Cu2Te4BrCl, atomically thin sheet
functional: DFT (PBE)
ΔE_mix vs. isostructural 2D CuTe2Cl and 2D CuTe2Br: 0.116 meV atom⁻¹